monoclinic ZrO2 (P21/c), O-site As, charge +2, spin 1/2, on the O site with 3 Zr at a mean 2.09 Å, about C1 symmetry, nucleus: Zr with 6 O at 2.03 to 2.34 Å and 1 As at 2.86 Å, 2.86 Å from the atom with the most spin by PBEsol on HSE06 geometries (remark: this charge is never the stable one; the isotropic part is numerically unsure by about 3 MHz; the isotropic part lacks core polarization) -> a_iso(⁹¹Zr) -36.5 MHz
HfZrO4 (Pc), Hf-site Ti, polar orthorhombic phase, Hf and Zr in alternate (001) planes, charge +2, spin 1, about C1 symmetry, nucleus: Zr with 7 O at 2.10 to 2.23 Å, 2.19 Å from the atom with the most spin by HSE (remark: hardly checked against measurements for such a metal; a lower, rearranged state exists; the isotropic part is numerically unsure by about 3 MHz; the isotropic part lacks core polarization) -> a_iso(⁹¹Zr) 6.13 MHz